Computed values

MgHg4Te5 in I-4, tetragonal by HSE → formation energy -0.43 eV per atom
LaCoGe3 in I4mm by r²SCAN → formation energy -0.56 eV per atom
SrAl2SiO3N2 in P212121, orthorhombic by r²SCANh → formation energy -2.58 eV per atom
BaSnSb2 in I4/mcm, tetragonal by r²SCAN+rVV10 → formation energy -0.67 eV per atom
Ti3V2Si3 in P63/mcm by r²SCAN → formation energy -0.80 eV per atom
Li2ZnSiTe4 in I-42m, tetragonal by r²SCAN → formation energy -0.61 eV per atom
BaCaTi2O6 in P4/mmm, tetragonal by HSE → formation energy -3.21 eV per atom
Ho4MgS7 in C2/m, monoclinic by r²SCAN+rVV10 → formation energy -2.28 eV per atom
LaZn9Al2 in I41/amd, tetragonal by r²SCAN → formation energy -0.23 eV per atom
FeP4 in C2221, orthorhombic by r²SCAN → formation energy -0.33 eV per atom
Be4Te3Se in P-4m2, tetragonal by r²SCAN+rVV10 → formation energy -0.55 eV per atom
A15 Cr3Ge by r²SCAN → formation energy 0.03 eV per atom
Ba5Zn3Ga2Pb in P-6m2 by r²SCAN → formation energy -0.47 eV per atom
V4BC2 in Cmcm by r²SCAN → formation energy -0.65 eV per atom
defect chalcopyrite ZnGa2Se4 by r²SCAN+rVV10 → formation energy -0.76 eV per atom
CaZrGeO5 in P-1, triclinic by r²SCAN → formation energy -2.98 eV per atom